Simulation summary

ordered MnHf$_{0.5}$Ti$_{0.5}$O$_3$ (R3) by LDA -> cell length a 5.126 Å, cell length c 13.96 Å, D$_{calc}$ 6.779 g/cc, ⟨d$_{NN}$⟩ 1.970 Å, smallest first-neighbour distance of oxygen 1.913 Å, distance from O to its farthest first-shell neighbor 2.217 Å
barium carbide (BaC$_2$) (R$\bar{3}$m) by WC -> atomic volume 18.5 Å³/atom
W$_6$C$_5$ (C2/m) by LDA -> density of states within about 0.4 eV of the Fermi energy 0.339 states/eV per atom
PbHfO$_2$S (Pmm2) by PBE -> theoretical E$_g$^dir 1.475 eV
Ti2NbVO8 (Cmm2) by PBE -> largest single-site spin moment (m$_{max}$) 1.242 Bohr magnetons
HFeO$_2$ (Pnma) by TPSS -> net spin moment 0.25 μ_B/atom
Gd$_4$Cu$_5$P$_7$ (I$\bar{4}$2m) by PBE+U -> cell length a 5.291 Å, cell length c 19.84 Å
rhombohedral antimony, +6.75% shear strain between [0001] and [1-100] by LDA -> strain energy 16.75 meV atom⁻¹, shearing stress (τ) 2.519 GPa